DFT results

At the PBEsol level, ordered CdS0.75Te0.25 (Cm) shows a hole mass (harmonic mean over directions) of 0.218 m_e, a shear modulus (Hill average) of 15.63 GPa, a Young's modulus (Hill average) of 42.74 GPa, a Poisson's ratio (Hill average) of 0.367 and a longitudinal speed of sound in a polycrystal of 3.780 km/s.
According to PBEsol, Si3CO8 (C2) (remark: doubtful) has a hole mass (harmonic mean over directions) of 5.546 m_e.
At the r²SCAN level, HgTl4S2 (P-1) shows a hole mass (harmonic mean over directions) of 0.400 m_e.
At the r²SCAN level, Sr2CaP2O8 (R-3m) shows a hole mass (harmonic mean over directions) of 2.265 m_e, a shear modulus (Hill average) of 51.53 GPa, a Young's modulus (Hill average) of 132.3 GPa, an elastic constant C11 of 167.6 GPa, an elastic constant C12 of 68.50 GPa and an elastic constant C13 of 57.31 GPa.
At the r2SCAN+D3(BJ) level, BiSbSe4 (P-1) (remark: doubtful) shows a hole mass (harmonic mean over directions) of 0.812 m_e.
At the r²SCAN level, ordered Cs0.5Rb0.5Na2Ag3P2 (P2/m) shows a hole mass (harmonic mean over directions) of 0.299 m_e and an energy of mixing from RbNa2Ag3P2 and CsNa2Ag3P2 in the R-3m structure of 0.848 meV/atom.
At the r²SCAN level, Zn6SnO8 (Fm-3m) shows a hole mass (harmonic mean over directions) of 0.835 m_e.
According to PBEsol+D3(BJ), BaCuAgO2 (C2/c) has a hole mass (harmonic mean over directions) of 0.699 m_e and an energy of mixing from BaAg2O2 and BaCu2O2 in the I41/amd structure of -11.35 meV/atom.
At the TASK level, MgLi2SiS4 (I-42m) shows a hole mass (harmonic mean over directions) of 1.585 m_e.
At the r2SCAN+rVV10 level, ordered Al0.5Ga1.5Te5 (Cm) (remark: doubtful) shows a hole mass (harmonic mean over directions) of 0.522 m_e.
At the LDA level, CaTlBr3 (P21/m) (remark: doubtful) shows a hole mass (harmonic mean over directions) of 0.890 m_e.
According to LDA, RbMgAgTe2 (I-4m2) (remark: doubtful) has a hole mass (harmonic mean over directions) of 0.888 m_e.
According to vdW-DF-C09, NaLiMnI4 (I-4) has a hole mass (harmonic mean over directions) of 1.213 m_e and a largest spin moment on one atom of 4.440 μB.
At the PBEsol+D3(BJ) level, CaAg2GeS2Se2 (C2) shows a hole mass (harmonic mean over directions) of 0.393 m_e.
According to PBEsol, Ruddlesden-Popper Ba2SnO4 (I4/mmm) has a hole mass (harmonic mean over directions) of 1.699 m_e.
At the HISS level, ordered Ca2Pb3As3O12Br0.5Cl0.5 (P-3) (remark: doubtful) shows a hole mass (harmonic mean over directions) of 2.443 m_e.
At the PBEsol level, a sheet of InSiS3 shows a hole mass (harmonic mean over directions) of 4.106 m_e.
At the SCAN+rVV10 level, W4Mo4SeSTe14 (P1) (remark: doubtful) shows a hole mass (harmonic mean over directions) of 2.583 m_e.
At the HLE17 level, CoTeBr (R3m) shows a hole mass (harmonic mean over directions) of 1.355 m_e.
At the LDA level, ordered Cs0.2Rb0.8Br (Immm) shows a hole mass (harmonic mean over directions) of 1.404 m_e.
According to SCAN+rVV10, LiAg3Lu4Te8 (P-3m1) has a hole mass (harmonic mean over directions) of 0.216 m_e and an energy of mixing from LiLuTe2 and AgLuTe2 in the P-3m1 structure of 1.992 meV/atom.
At the rev-vdW-DF2 level, Sn2PtSe6 (R-3) shows a hole mass (harmonic mean over directions) of 0.285 m_e.
According to rVV10, B4Te3SeS4 (P1) has a hole mass (harmonic mean over directions) of 0.195 m_e.
At the PBEsol level, LiAgHgBr4 (I-4) shows a hole mass (harmonic mean over directions) of 0.764 m_e, a shear modulus (Hill average) of 4.69 GPa, a Young's modulus (Hill average) of 12.57 GPa, an elastic constant C11 of 17.65 GPa, an elastic constant C12 of 12.13 GPa and an elastic constant C13 of 11.32 GPa.